orthorhombic Ru3Sc2ZrP3 (Amm2, No. 38) | WC (remark: doubtful: it includes the strain energy of another functional's geometry) | mixing energy relative to ScRuP and ZrRuP in the P-62m structure 5.820 meV/atom